Computed values

crystal; case; method; remark; E_coads of both molecules prior to reaction, negative for binding [eV]; energy of the separated products relative to the separated reactants [eV]; energy of reaction ΔEr at the most favourable site studied (reactants and products both separated) [eV]; energy of the adsorbed products relative to the separated reactants, prior to desorption [eV]; product desorption energy, both gaseous products [eV]
(101) surface of α-cristobalite SiO2 with 4.9 Q³ silanols per nm²; reaction O-H* + Si(OEt)4 + MeNH2 → O-Si(OEt)3* + EtOH + MeNH2 (first ligand exchange), slab area 1.63 nm² per cell; r2SCAN+rVV10; not checked against measurements; -2.14; -0.77; -1.08; -2.49; 1.72